Within r2SCAN meta-GGA, Zn9Pt4Y11 (Cmmm, No. 65) is found to have a D(E_F) with spin-orbit interaction of 0.66 per eV per atom and an E_coh (SOC) of 3.96 eV per atom.
Within r2SCAN meta-GGA, Ir2RuFe (P4/mmm, No. 123) is found to have a D(E_F) with spin-orbit interaction of 0.72 per eV per atom and an E_coh (SOC) of 5.95 eV per atom.
GaAu6Cu2 (P4_2/mnm, No. 136) was studied in r2SCAN meta-GGA, where its D(E_F) with spin-orbit interaction equals 0.30 per eV per atom.
Cu2PtFe (I4/mmm, No. 139) was studied in r2SCAN meta-GGA, where its D(E_F) with spin-orbit interaction equals 0.36 per eV per atom and its E_coh (SOC) equals 4.50 eV per atom.
Ga2Y2Te (R-3m, No. 166) was studied in r2SCAN meta-GGA, where its D(E_F) with spin-orbit interaction equals 0.16 per eV per atom.
Within r2SCAN meta-GGA, AuIrHf4 (P4/mmm, No. 123) is found to have a D(E_F) with spin-orbit interaction of 0.47 per eV per atom.
Within r2SCAN meta-GGA, Sn2Ir (Cmce, No. 64) is found to have a D(E_F) with spin-orbit interaction of 0.29 per eV per atom.
Zn4AuCu5 (P4/mmm, No. 123) was studied in r2SCAN meta-GGA, where its D(E_F) with spin-orbit interaction equals 0.25 per eV per atom.
PtMgSbO6 (P-31c, No. 163) was studied in r2SCAN meta-GGA, where its D(E_F) with spin-orbit interaction equals 0.49 per eV per atom.
Within r2SCAN meta-GGA, SnHf3CN (P-3m1, No. 164) is found to have a D(E_F) with spin-orbit interaction of 0.19 per eV per atom.
ReCuCl6 (C2/m, No. 12) was studied in r2SCAN+rVV10, where its D(E_F) with spin-orbit interaction equals 0.22 per eV per atom.
Y3Ir (Cmcm) was studied in r2SCAN meta-GGA, where its D(E_F) with spin-orbit interaction equals 0.94 per eV per atom and its E_coh (SOC) equals 5.21 eV per atom.